formula & space group & system & functional & remark & defect formation energy [eV] \\
\hline
AgLi$_{3}$ & Fm$\bar{3}$m & neutral Ag-site vacancy (V$_\text{Ag}$), 32-atom host supercell, Li-rich regime & r2SCAN & - & 0.33 \\
NbTaY$_{2}$O$_{8}$ & C2 & neutral Y-site vacancy (V$_\text{Y}$) (site 2 of 2), 24-atom supercell, referenced to the pure elements & PBEsol & - & 15.20 \\
Mo$_{2}$Zr & I4$_{1}$/amd & neutral Zr-on-Mo antisite defect (Zr$_\text{Mo}$), -0.8% biaxial (001) strain, 24-atom supercell, Zr-rich conditions & PET-OMAD-S (machine-learned potential) & - & 0.56 \\
boron nitride & P$\bar{6}$m2 & neutral B-site vacancy (V$_\text{B}$) (site 1 of 2), 48-atom host supercell, B-rich regime & LDA & doubtful: it includes the strain energy of another functional's geometry & 10.63 \\
Al$_{2}$InN$_{3}$ & Cmc2$_{1}$ & neutral In-on-Al antisite defect (In$_\text{Al}$) (site 1 of 2), 24-atom supercell, referenced to the pure elements & PBE & doubtful: it includes the strain energy of another functional's geometry & 3.55 \\
Mg3ZnO4 & Pm-3m & neutral Zn vacancy, 32-atom cell, from the pure elements & PBEsol & - & 3.89 \\
InSc$_{4}$Y$_{3}$N$_{8}$ & Pmmm & neutral N-site vacancy (V$_\text{N}$) (next to 4 Sc and 2 Y), 32-atom supercell, referenced to the pure elements & PBEsol & - & 3.39 \\
HfPtSe2Te2 & - & neutral Te-on-Se antisite (next to 1 Hf and 2 Pt) in a sheet, 36-atom cell, from the pure elements & PBEsol & - & 0.19 \\
ordered Hf$_{0.25}$Zr$_{0.75}$O$_{2}$ & Pmm2 & neutral O-site vacancy (V$_\text{O}$) (site 5 of 6), 24-atom supercell, referenced to the pure elements & SevenNet-0 (machine-learned potential) & - & 6.25 \\
InGaAl5As7 & P1 & neutral As vacancy (site 7 of 7), 28-atom cell, from the pure elements & PBE & - & 3.98 \\
cadmium telluride & - & neutral Cd-site vacancy (V$_\text{Cd}$), 32-atom host supercell, Cd-rich regime & r2SCAN+SOC & doubtful: it includes the strain energy of another functional's geometry & 2.28 \\
bismuth selenochloride & Pnma & neutral Se-site vacancy (V$_\text{Se}$), 24-atom supercell, referenced to the pure elements & PET-OMat-S (machine-learned potential) & - & 1.45 \\
VSc$_{3}$KP$_{4}$ & P$\bar{4}$3m & neutral vanadium-site vacancy (v$_\text{V}$), 36-atom supercell, referenced to the pure elements & revPBE & doubtful: it includes the strain energy of another functional's geometry & 0.80 \\
ordered Si$_{0.5}$Ge$_{0.125}$Sn$_{0.375}$ & P2 & neutral Ge-site vacancy (V$_\text{Ge}$), 32-atom supercell, referenced to the pure elements & PBE & - & 1.57 \\
InAlSe2 & Cm & neutral Al-on-In antisite (site 1 of 3), 36-atom cell, from the pure elements & PBE+D3 & doubtful: it includes the strain energy of another functional's geometry & -0.47 \\
α-quartz GeO2 & P3221 & neutral Ge vacancy, 27-atom cell, Ge-rich & SevenNet-l3i5+D3(BJ) (machine-learned potential) & - & 11.52 \\
Ti$_{3}$NbO$_{8}$ & Pmm2 & neutral O-site vacancy (V$_\text{O}$) (site 2 of 6), 24-atom supercell, referenced to the pure elements & LAK & doubtful: it includes the strain energy of another functional's geometry & 5.82 \\
wurtzite lithium bromide & - & neutral Li-site vacancy (V$_\text{Li}$), 36-atom host supercell, Li-rich regime & r2SCAN & - & 4.89 \\
Ta$_{2}$F & Fmmm & neutral F self-interstitial (F$_\text{i}$), 36-atom host supercell, Ta-rich regime & PET-OMat-S (machine-learned potential) & - & -0.69 \\
NiO & Fm-3m & neutral Ni vacancy, 32-atom cell, O-rich & PBEsol & doubtful & -2.86 \\
WTaS$_{2}$Se$_{2}$ & P$\bar{6}$m2 & neutral Ta-site vacancy (V$_\text{Ta}$), 24-atom supercell, referenced to the pure elements & PBE & doubtful: it includes the strain energy of another functional's geometry & 5.38 \\
magnesium tin nitride & P3m1 & neutral N-site vacancy (V$_\text{N}$) (next to 1 Mg and 3 Sn), in-plane strain: -2% biaxial, plane: (0001), cell size: 36 atoms, μ$_{i}$ = μ$_{i}$(pure element) & PBE & - & 1.49 \\
Nb4C3 & R-3m & neutral Nb vacancy (3-fold site), 28-atom cell, Nb-rich & PET-OMat-S (machine-learned potential) & - & 3.40 \\
NiSbS & P213 & neutral S vacancy, 24-atom cell, from the pure elements & r2SCAN & - & 2.03 \\
HfTiZr2O8 & C222 & neutral Ti interstitial, 36-atom cell, from the pure elements & LDA & doubtful: it includes the strain energy of another functional's geometry & 0.44 \\
wurtzite InN & P63mc & neutral In interstitial, 36-atom cell, In-rich & PET-OMat-S (machine-learned potential) & - & 5.20 \\
CuCaO$_{2}$ & P4/mmm & neutral Cu-on-Ca antisite defect (Cu$_\text{Ca}$), 32-atom supercell, referenced to the pure elements & MACE-MPA-0 (machine-learned potential) & - & 6.15 \\
ordered Hf$_{0.5}$Ti$_{0.5}$N & P4/mmm & neutral Ti-site vacancy (V$_\text{Ti}$), 32-atom supercell, referenced to the pure elements & PET-OMat-S (machine-learned potential) & - & 2.36 \\
MoW$_{2}$S$_{5}$Se & - & neutral W-site vacancy (V$_\text{W}$) (next to 5 S and 1 Se) in a sheet, 27-atom supercell, referenced to the pure elements & r2SCAN & - & 6.71 \\
Al2GaP2As & P3m1 & neutral Ga vacancy, 24-atom cell, from the pure elements & LDA & doubtful & 3.45 \\
W3Mo5N8 & Pm & neutral O interstitial, 32-atom cell, from the pure elements & LDA & - & 2.57 \\
altaite (lead telluride) & - & neutral Pb-site vacancy (V$_\text{Pb}$), 32-atom host supercell, Te-rich regime & PBEsol & doubtful & 1.38 \\